Calculated properties

1. Na2LiAs (space group P63/mmc): hybrid DFT (HSE06) calculated minimum direct band gap 1.12 eV, calculated energy gap including spin-orbit interaction 1.03 eV, theoretical density 2.46 g cm⁻³, E<sub>compound</sub> − E<sub>competing</sub> phases 1 meV atom⁻¹
2. ordered MgHf<sub>0.5</sub>Ti<sub>0.5</sub>N<sub>2</sub> (space group No. 15): r2SCAN+rVV10 calculated minimum direct band gap 1.01 eV
3. β-Li<sub>2</sub>TiO<sub>3</sub>: hybrid DFT (HSE06) calculated minimum direct band gap 4.96 eV
4. Al2 Be1 N4 Si1 (space group No. 7): hybrid DFT (HSE06) calculated minimum direct band gap 6.51 eV
5. Li3 Nd1 O1 Se1 Te1 (space group No. 129): hybrid DFT (HSE06) (remark: 4f levels left out) calculated minimum direct band gap 2.82 eV
6. K1 Li5 Nb6 O12 (space group No. 164): hybrid DFT (HSE06) calculated minimum direct band gap 2.38 eV
7. Cd1 I8 Pb3 (space group No. 156): hybrid DFT (HSE06) calculated minimum direct band gap 1.90 eV
8. Li2 S4 Si1 Zn1 (space group No. 31): hybrid DFT (HSE06) calculated minimum direct band gap 4.15 eV
9. Cu2 Li2 Se1 Si1 Te3 (space group No. 62): hybrid DFT (HSE06) calculated minimum direct band gap 1.80 eV
10. La3SnO6 (space group R-3): hybrid DFT (HSE06) calculated minimum direct band gap 3.43 eV
11. Al1 As3 In2 (space group No. 31): hybrid DFT (HSE06) calculated minimum direct band gap 1.01 eV
12. LiLaTe2 (space group R-3m): hybrid DFT (HSE06) calculated minimum direct band gap 2.62 eV, calculated energy gap including spin-orbit interaction 1.38 eV
13. Ge1 O3 Tl2 (space group No. 62): hybrid DFT (HSE06) calculated minimum direct band gap 3.45 eV
14. tetragonal zircon BiVO<sub>4</sub> (space group No. 141): hybrid DFT (HSE06) calculated minimum direct band gap 3.74 eV, calculated energy gap including spin-orbit interaction 3.47 eV
15. GaAsO4 (space group C2221): hybrid DFT (HSE06) calculated minimum direct band gap 5.44 eV, calculated energy gap including spin-orbit interaction 5.44 eV
16. Al2 Ba1 Se4 (space group No. 66): hybrid DFT (HSE06) calculated minimum direct band gap 4.13 eV, calculated energy gap including spin-orbit interaction 3.88 eV